r2SCAN meta-GGA gives Ag1 Sc4 Zn3 (space group P4/mmm) a Sc 3d partial density of states at the Fermi level per eV per Sc atom of 1.10, an Ag 4d partial density of states at the Fermi level per eV per Ag atom of 0.058 and a Zn 3d partial density of states at the Fermi level per eV per Zn atom of 0.020. r2SCAN meta-GGA gives Ir5 Ni1 S8 (space group F-43m) a Ni 3d partial density of states at the Fermi level per eV per Ni atom of 0.80, an Ir 5d partial density of states at the Fermi level per eV per Ir atom of 0.72 and a S 3p partial density of states at the Fermi level per eV per S atom of 0.32. r2SCAN meta-GGA gives B2 Ba2 O5 (space group P2$_1$/c) a band-gap shift per unit pressure of 59.0 meV/GPa, a calculated band-gap deformation potential dE_g/d ln V of -3.48 eV, a calculated volume deformation potential of the minimum direct band gap of -3.73 eV and a bulk modulus of elasticity of 59.1 GPa. r2SCAN meta-GGA predicts that F7 Ge1 Y1 (space group P2$_1$/c) has a C$_{44}$ of 66.2 GPa, a C$_{55}$ of 54.5 GPa, a C$_{66}$ of 49.2 GPa, a C$_{15}$ of 19.3 GPa, a C$_{25}$ of -19.7 GPa and a C$_{35}$ of 2.8 GPa.